Simulation summary

When orthorhombic PtPdSi2 (space group Pmc21) is calculated with r²SCAN, the density of states within about 0.2 eV of the Fermi level is 0.225 states/eV per atom. We ran PBE on Lu2ZnS4 (space group Fd-3m) (remark: doubtful) and found that its mean electronic relative permittivity is 6.397 and its long-wavelength refractive index (mean over directions) is 2.529. When cubic Ta6GaPb (space group Pm-3) is calculated with PBE, the formation energy is 0.12 eV/atom. When orthorhombic PtPdGe2 (space group Pmn21) is calculated with PBE, the lattice constant a is 3.688 Å, the lattice constant b is 5.813 Å, the lattice constant c is 6.234 Å, the density is 11.10 g/cm³, the mean distance to the nearest neighbour is 2.512 Å and the shortest distance from Pd to its first shell of neighbours is 2.506 Å. We ran r²SCAN on tetragonal Ru8CuAl7 (space group I4/mmm) ((001) in-plane biaxial strain of +1.5%) and found that its strain normal to the (001) plane is -1.400 %. We ran WC on Pd2Cu2InSnBi2 (space group P3m1) (+3.38% shear strain between [1-100] and [0001]) and found that its density of states within about 0.2 eV of the Fermi level is 0.362 states/eV per atom. We ran PBEsol on orthorhombic ordered InP0.4Sb0.6 (space group Imm2) (+2% [010] uniaxial strain) and found that its volume is 30.9 Å³/atom. We ran LAK on cubic LaFeO3 (space group Pm-3m) (at 6 GPa) and found that its theoretical band gap is 0.00 eV. We ran PBE+U on orthorhombic CoHf2O5 (space group Cmcm) and found that its volume is 13.5 Å³/atom. In the lab, PtSn (niggliite, nickeline group, P63/mmc) shows a density of 13.18 g/cm³. When cubic PtSn (space group Pm-3m) is calculated with PBEsol, the density is 14.16 g/cm³, the mean distance to the nearest neighbour is 2.880 Å, the lattice constant a is 3.326 Å and the mean distance from the Pt site to its 8 nearest neighbours is 2.880 Å. In experiments on unstrained LiTaO3 (R3c), the smallest direct gap is 4.9 eV (298 K). We ran LDA on ferroelectric LiTaO3 (space group R3c) (+2.25% biaxial strain in the (0001) plane, other dimensions held) and found that its theoretical smallest direct gap is 3.576 eV. When trigonal ordered Mg0.5Hg0.5Se (space group P3m1) is calculated with LDA, the bulk modulus is 53 GPa. We ran PET-OMAD-S (machine-learned potential) on orthorhombic P2TeO8 (space group Pnnm) ((001) in-plane biaxial strain of +3%) and found that its volume is 13.5 Å³/atom. We ran PBEsol on a sheet of ZrAsBr (+1% biaxial strain in its plane) (remark: doubtful) and found that its electron affinity is 4.43 eV. When trigonal SnHf3O8 (space group P3m1) ((0001) in-plane biaxial strain of +1.5%) is calculated with CHGNet 0.3.0+D3(BJ) (machine-learned potential), the volume is 30.1 Å³/atom. We ran PBEsol on Na2LaYO4 (space group C2/m) (-3% uniaxial strain along [100], other dimensions held) and found that its theoretical band gap is 4.01 eV.